| Formula | Case | Functional | Remark | Result |
|---|---|---|---|---|
| amorphous In-Ga-Zn oxide (In:Ga:Zn = 1:1:4) | 12 Ga atoms, defect-free, quenched sample 6 | r²SCAN | such values missed their lab check; a learned potential made the glass | mean absolute C_Q(⁷¹Ga) (all sites) 14.4 MHz; average absolute ⁷¹Ga NQCC (C_Q) across the 9 sites bonded to 4 O atoms 14.7 MHz; average absolute ⁷¹Ga NQCC (C_Q) across the 3 sites bonded to 5 O atoms 13.8 MHz |
| amorphous oxide with a metal composition of In:Ga:Zn = 5:1:6 | 6 Ga atoms, defect-free quenched configuration #6 | HSE06 on r2SCAN geometries | such values missed their lab check; a learned potential made the glass | mean absolute C_Q(⁷¹Ga) (all sites) 17.8 MHz; average absolute ⁷¹Ga NQCC (C_Q) across the 5 sites bonded to 4 O atoms 17.9 MHz |
| amorphous oxide with a metal composition of In:Ga:Zn = 1:4:1 | 48 Ga atoms, defect-free quenched configuration #6 | HSE06 on r2SCAN geometries | such values missed their lab check; a learned potential made the glass | mean absolute C_Q(⁷¹Ga) (all sites) 16.7 MHz; average absolute ⁷¹Ga NQCC (C_Q) across the 36 sites bonded to 4 O atoms 17.0 MHz; average absolute ⁷¹Ga NQCC (C_Q) across the 11 sites bonded to 5 O atoms 15.6 MHz |